We ran r²SCAN+rVV10 on cubic Fr2YbAgCl6 (space group Fm-3m) and found that its magnitude of the Cl quadrupole coupling constant is 14.4 MHz and its highest Cl NQR frequency is 7.21 MHz.
We ran r²SCAN+rVV10 on SrZnSb (space group C2/m) and found that its magnitude of the Zn quadrupole coupling constant is 14.2 MHz, its highest Zn NQR frequency is 3.93 MHz, its electric field gradient (EFG) V_zz at antimony nuclei is 7.38 ×10²¹ V/m², its quadrupole asymmetry parameter for antimony is 0.41, its magnitude of the Sb quadrupole coupling constant is 96.9 MHz and its highest Sb NQR frequency is 28.2 MHz.